Simulation summary

compound  space group  method  result
C12H16N2O5  P-1  HSE06  calculated minimum direct energy gap 4.49 eV; calculated band gap in the presence of spin-orbit coupling 4.44 eV
Fr2KCdF6  Fm-3m  HSE06  calculated minimum direct energy gap 0.44 eV